Computed values

Formula; Symmetry; System; Functional; Remark; Result
monoclinic HfO2; -; osmium replacing hafnium (Os(Hf)), spin magnetic moments of 1 and 0 μB in charge states -3 and -4, respectively, metastable in charge state -3; DD-r2SCAN; "one charge is never the lowest (negative U); the host also self-traps holes; such values missed their lab check"; "Eem for hole capture at q = -4 (vertical, if radiative) 3.86 eV; vertical excitation energy from the VBM to the defect level, initial charge state -3 5.81 eV"
diamond cubic Si; -; tellurium-vacancy complex (Va(Si)–Te(Si)), N↑ − N↓ equivalent to 1 μB at q = +1 and 2 μB at q = 0; r²SCAN; "the spin is unsure; such energies were too low in their lab check"; "vertical PL energy, conduction band electron captured by the defect at q = +1 0.31 eV; vertical defect-to-conduction-band transition energy, initial charge 0 0.64 eV; Eem for hole capture at q = 0 (vertical, if radiative) 0.14 eV; vertical excitation energy from the VBM to the defect level, initial charge state +1 0.46 eV"
alpha-GaN; -; rhodium interstitial (Rh(i)), N↑ − N↓ equivalent to 1 μB at q = +2 and 2 μB at q = +1; HSE06; such energies were too low in their lab check; "vertical PL energy, conduction band electron captured by the defect at q = +2 0.87 eV; vertical defect-to-conduction-band transition energy, initial charge +1 2.56 eV; Eem for hole capture at q = +1 (vertical, if radiative) 0.66 eV; vertical excitation energy from the VBM to the defect level, initial charge state +2 2.34 eV"
beta-Si3N4; P63/m; germanium replacing nitrogen (Ge(N)), 3-coordinate N site, mean N–Si bond length 1.73 Å, spin-only moments 0 μB (charge +3) and 1 μB (charge +2), charge +3 in a higher-lying local minimum; HSE06; "a lower electronic state was found; one charge is never the lowest (negative U); such energies were too low in their lab check"; "vertical PL energy, conduction band electron captured by the defect at q = +3 3.77 eV; vertical excitation energy from the VBM to the defect level, initial charge state +3 2.00 eV"
monoclinic ZrO2; P21/c; Ge on Zr's site, net spin 0 μB at charge 0 and 1 μB at charge -1; HISS; "one charge is never the lowest (negative U); the host also self-traps holes; such values missed their lab check"; Eem for hole capture at q = -1 (vertical, if radiative) 2.42 eV
4H-SiC; -; platinum replacing silicon (Pt(Si)), at the h site of Si, total magnetic moment 0 μ_B for q = +2 and 1 μ_B for q = +1; HISS; such values missed their lab check; "vertical PL energy, conduction band electron captured by the defect at q = +2 2.62 eV; vertical defect-to-conduction-band transition energy, initial charge +1 3.27 eV; Eem for hole capture at q = +1 (vertical, if radiative) 0.41 eV; vertical excitation energy from the VBM to the defect level, initial charge state +2 1.06 eV"
cubic BAs; F-43m; vacant boron site (Va(B)), N↑ − N↓ equivalent to 3 μB at q = 0 and 2 μB at q = -1; HISS; "the spin is unsure; such values missed their lab check"; "vertical PL energy, conduction band electron captured by the defect at q = 0 1.03 eV; vertical defect-to-conduction-band transition energy, initial charge -1 1.33 eV; Eem for hole capture at q = -1 (vertical, if radiative) 0.82 eV; vertical excitation energy from the VBM to the defect level, initial charge state 0 1.12 eV"
hexagonal La2O3; P-3m1; Mn on La's site, net spin 2 μB at charge +2 and 3 μB at charge +1; r²SCAN; "one charge is never the lowest (negative U); such energies were too low in their lab check"; "vertical PL energy, conduction band electron captured by the defect at q = +2 1.59 eV; vertical defect-to-conduction-band transition energy, initial charge +1 4.18 eV"